DFT results

With r²SCAN ΔSCF on r²SCAN+rVV10 geometries, we obtain for hydroxylated monoclinic HfO2(001), with 7.6 bridging OH per nm² (remark: its lab check passed, but had no case like this; its calibration, in a metal, may not carry over) a core-level Hf 4f7/2 binding energy (interior line, about 5 Å deep, from the vacuum level, calibrated to one measured line) of 21.39 eV.